Simulation summary

With DFT (PBE), we obtain for hexagonal GaInO3 (at 6 gigapascals) a hole mass (harmonic mean over directions) of 1.524 m_e.
With DFT (PBEsol), we obtain for Al2NbO8Ta (Immm, no. 71) a hole mass (harmonic mean over directions) of 1.643 m_e.
Calculations on SiGe5N8 (Pm) (+0.75% uniaxial strain along [001]) with DFT (PBEsol) (remark: doubtful) yield a hole mass (harmonic mean over directions) of 5.187 m_e.
With DFT (PBE), we obtain for YLuTa2O8 (C2) a hole mass (harmonic mean over directions) of 1.855 m_e.
With DFT (PBE), we obtain for Pb2SnTiO6 (P4mm) a hole mass (harmonic mean over directions) of 0.635 m_e and an energy relative to the P4/mmm structure of -36.96 meV/atom.
With GLLB-SC, we obtain for Si2GeO6 (C2) (remark: doubtful) a hole mass (harmonic mean over directions) of 3.982 m_e.
With DFT (LDA), we obtain for GaP (R-3m) a hole mass (harmonic mean over directions) of 0.213 m_e. Measurements on GaP (F-43m) find a hole mass of 0.5 m_e (mean value).
With revPBE, we obtain for AlGa2N4Sc (Pm, no. 6) (uniaxial strain ε = -1% along [010]) (remark: doubtful) a hole mass (harmonic mean over directions) of 0.594 m_e.